rSCAN run on CsTlZrF₆ in P312, trigonal (remark: doubtful: it includes the strain energy of another functional's geometry) finished: formation energy per atom = -3.39 eV per atom
rVV10 run on Bi₂OS₂ in P4/nmm, tetragonal, +1.5% (110) biaxial strain finished: lowest Γ-point phonon frequency excluding acoustic modes (imaginary reported as negative) = -53.29 cm^-1
TM run on A15 Mo₃Pt finished: density of states within about 0.2 eV of the Fermi energy = 1.035 states/eV per atom
AM05 run on Ba₄SbTe₂Cl in I4/mmm, tetragonal (remark: doubtful) finished: electron band mass = 0.33 m_e
HSE06+D3 run on carbon diselenide in Pa-3, cubic finished: ρ_calc = 2.726 g/cm^3, average nearest-neighbor distance = 1.687 Å, unit-cell parameter a = 7.453 Å, mean distance between the Se site and its first-shell neighbors = 1.687 Å
PET-MAD-S 1.6 (machine-learned potential) run on BaAu₂SnSe₄ in I222, orthorhombic finished: formation energy per atom = -0.84 eV per atom
rVV10 run on PtNO₂F₆ in Cmmm, orthorhombic finished: magnetization M = 0.10 μB per atom
PET-OMat-S (machine-learned potential) run on FeMn3B2 in Fmm2 (remark: without LO-TO splitting) finished: highest phonon wavenumber at q = 0 (without LO–TO splitting) = 594 cm^-1
r²SCAN run on scheelite-type zirconium germanate finished: ⟨ε∞⟩ = 4.529, zero-frequency electronic refractive index (directional average) = 2.128, Δn (ne − no) = -0.058
HSE run on BaZnCO₃F₂ in P6₃/m, hexagonal finished: theoretical minimum direct band gap = 7.202 eV
HSEsol run on Mo₂GaC MAX phase in P6₃/mmc, hexagonal, +2% (0001) biaxial strain finished: V/N = 13.0 Å3/atom
PET-OMat-S+D3(BJ) (machine-learned potential) run on Mg₂HgZn₅S₈ in P3m1, trigonal finished: compression modulus = 68 GPa